Computed values

* VCr₂MnTe₆ [#162]: DFT-r2SCAN formation energy -0.51 eV atom⁻¹
* Ir₄₉W₃Hf₁₂ [#225]: DFT-r2SCAN formation energy -0.72 eV atom⁻¹
* HfGdLiO₄ [#129]: DFT-r2SCAN formation energy -3.39 eV atom⁻¹
* Mn₄TaZr [#160]: DFT-r2SCAN formation energy -0.06 eV atom⁻¹